Within PET-MAD, by classical dynamics, SrCuPS4 in Ama2 (element: Cu, temperature: 600, vacancies: 0) (remark: an upper limit) is found to have a log10 D*(Cu) at 600 K (value or upper limit, perfect crystal, universal-potential MD) of -7.73 cm²/s and a log ionic conductivity log₁₀ σ_Cu at 600 K, or its upper bound, from universal-potential MD simulations of the ideal crystal of -3.45 S/cm.
BaCu4Se3 in Cmcm (element: Cu, temperature: 600, vacancies: 0) was studied in PET-MAD, by classical dynamics, where its log10 D*(Cu) at 600 K (value or upper limit, perfect crystal, universal-potential MD) equals -5.56 cm²/s and its activation energy for Cu diffusion in the perfect crystal from MD with a universal potential equals 0.25 eV.
Within PET-MAD, by classical dynamics, Cu2ZrGeS4 in Pm (element: Cu, temperature: 600, vacancies: 0) (remark: an upper limit) is found to have a log10 D*(Cu) at 600 K (value or upper limit, perfect crystal, universal-potential MD) of -6.44 cm²/s and a log ionic conductivity log₁₀ σ_Cu at 600 K, or its upper bound, from universal-potential MD simulations of the ideal crystal of -1.69 S/cm.
Within PET-MAD, by classical dynamics, Cu2Zn8S9 in P3m1 (element: Cu, temperature: 600, vacancies: 0) is found to have a log10 D*(Cu) at 600 K (value or upper limit, perfect crystal, universal-potential MD) of -5.92 cm²/s, a log ionic conductivity log₁₀ σ_Cu at 600 K, or its upper bound, from universal-potential MD simulations of the ideal crystal of -1.28 S/cm and an activation energy for Cu diffusion in the perfect crystal from MD with a universal potential of 0.31 eV.